First-principles data

| formula | system | functional | result |
|---|---|---|---|
| gaseous SiH3(dmae)⁺ | doublet, rearranged, cation of: (2-dimethylaminoethoxy)silane | ωB97X-D3(BJ) | shortest d(Si–H) 1.484 angstrom; R_Si–O 1.686 angstrom; R_Si–N 4.305 angstrom |
| gaseous SiH2F2⁺ | doublet, cation of: difluorosilane | ωB97X-D3(BJ) | shortest Si–H bond length (central atom to ligand) 1.468 angstrom; max. central atom-ligand distance d(Si-H) 1.923 angstrom; silicon–fluorine distance (centre to ligand) 1.540 angstrom; bond angle ∠(F–Si–F) 117 degrees; smallest ∠(F–Si–H) 97 degrees; largest ∠F–Si–H 120 degrees |